Calculated properties

When the Ru/o-HfO₂/Ru stack in short circuit ((111)-oriented Pca2_1 film, (0001)-oriented metal) (6 cation planes thick, hcp Ru strained to fit the film, abrupt single-domain model, polarization counted from cubic fluorite, with 1/2 O removed and 1/2 N added for each outermost cation at its top interface, polarized toward the top interface) is calculated with TASK on r²SCAN+rVV10 geometries (remark: not checked against measurements), the n-type Schottky barrier shift at the top interface with respect to the stoichiometric case is -0.46 eV.